Computed values

gaseous SiCl4(AsH3); PBE0-D3(BJ); dipole moment μ: 0.16 D; HOMO energy level: -7.87 eV; computed H-L gap: 6.98 eV; E_ZPVE: 78.4 kJ mol⁻¹; standard absolute molar entropy, 298 K: 468 J/(mol K); harmonic frequency of the mode with the highest IR intensity: 618 1/cm